Computed values

Compound	Space group	System	Method	Remark	Result
Pd5PbP	P4/mmm	-	r²SCAN	-	electronic density of states near the Fermi level (within about 0.2 eV) 0.398 states/eV per atom; modulus of rigidity (Hill average) 40.78 GPa; E_Hill 112.5 GPa; elastic stiffness coefficient c11 214.2 GPa; elastic stiffness coefficient c12 163.9 GPa; elastic stiffness coefficient c13 107.4 GPa
Al2In2P5Sb	I-4m2	lattice parameters set to In2GaAl2P5 values	r2SCAN+SOC	-	electronic density of states near the Fermi level (within about 0.2 eV) 0.223 states/eV per atom
GaS4Sb3Te2	Cm	lattice parameters set to In3GaS4Te2 values	r²SCAN	-	electronic density of states near the Fermi level (within about 0.2 eV) 0.130 states/eV per atom
TiMoCo	Imm2	on the lattice of WMoCo	DFT-LDA	-	electronic density of states near the Fermi level (within about 0.2 eV) 1.151 states/eV per atom; average Fermi velocity 2.391 10⁵ m/s
Nb3Si2	P4/mbm	at 15 GPa	GGA-PBEsol	doubtful: the average over energy may be far from the value at the Fermi level itself, and can even change the other way	electronic density of states near the Fermi level (within about 0.2 eV) 0.681 states/eV per atom
TaRh2Co	Ama2	-	r²SCAN	-	electronic density of states near the Fermi level (within about 0.2 eV) 0.726 states/eV per atom; modulus of rigidity (Hill average) 134.8 GPa; E_Hill 348.2 GPa; Poisson's ratio (Hill) 0.292; longitudinal wave speed cL in a polycrystal 5.807 km/s; vt (polycrystal) 3.148 km/s
Rb2MoBr6	Fm-3m	-	r²SCAN	-	electronic density of states near the Fermi level (within about 0.2 eV) 0.627 states/eV per atom; spin polarization near EF 100 %; highest spin moment of any atom 1.560 μ_B
AlRu5Ti4	P4/mmm	-1.2% [100] uniaxial strain	r²SCAN	-	electronic density of states near the Fermi level (within about 0.2 eV) 0.226 states/eV per atom; strain energy per atom 2.868 meV per atom; σ (uniaxial, tension positive) -4.902 GPa